Calculated properties

Q: What does HSE03 give for ZrPd<sub>2</sub>Sb (#194)?
A: The DOS within ~0.2 eV of E<sub>F</sub> is 0.498 states/eV per atom.

Task: estimate the HSE12 result for a (100)-oriented MgGa<sub>2</sub>GeN<sub>4</sub> surface (#121) (4.6 Å thick layer).
Answer: VBM depth below vacuum 6.39 eV

Q: What does r2SCAN give for O on the N site in antiferroelectric sodium cyanide (#59) (substitution level 1/16)?
A: The lattice parameter a is 3.600 Å, the cell length b is 5.410 Å, the lattice parameter c is 4.838 Å, the average distance from the impurity site to its closest neighbour is 1.216 Å and the volume change per atom is -0.159 %.

Q: What does WC give for Hf substituting for Ru in L12 NbRu3 (Pm-3m) (1 in 24)?
A: The DOS within ~0.4 eV of E<sub>F</sub> is 1.078 states/eV per atom.

Task: estimate the PBEsol result for PbSnSSe (#11).
Answer: arithmetic mean of the Voigt and Reuss shear moduli 31.03 GPa, Hill-averaged Young's modulus 78.58 GPa, ν<sub>H</sub> 0.266, longitudinal wave velocity of the polycrystalline aggregate 3.732 km s⁻¹, isotropic aggregate V<sub>S</sub> 2.106 km s⁻¹ and Debye temperature from elastic wave velocities 235.6 K

Task: estimate the vdW-DF3-opt1 result for the (001) surface of Rh5CuAl6 (Immm) (12.8 Å film) (remark: doubtful: it includes the strain energy of another functional's geometry).
Answer: surface energy γ 1.79 J m-2

Task: estimate the vdW-DF2 result for RuS (P4/nmm).
Answer: formation enthalpy -0.41 eV atom⁻¹

Task: estimate the PBEsol result for MgIrLiZn (#22).
Answer: atomic volume 14.0 A^3/atom

Q: What does optB88-vdW give for IrRhPt<sub>4</sub>Al<sub>8</sub> (#10)?
A: The DOS within ~0.4 eV of E<sub>F</sub> is 0.166 states/eV per atom.

Q: What does HSE06+D3(BJ) give for Se on the Ta site in 1T-tantalum disulfide (substitution level 1/9) (remark: doubtful: it includes the strain energy of another functional's geometry)?
A: The ΔE<sub>sub</sub> is 4.38 eV.

Task: estimate the PBEsol result for W on the Nb site (14-fold site) in Nb<sub>8</sub>N (#136) (substitution level 1/32).
Answer: DOS within ~0.4 eV of E<sub>F</sub> 0.835 states/eV per atom

Task: estimate the PBEsol result for K<sub>4</sub>H<sub>3</sub>F (#139).
Answer: Debye temperature from elastic wave velocities 319.9 K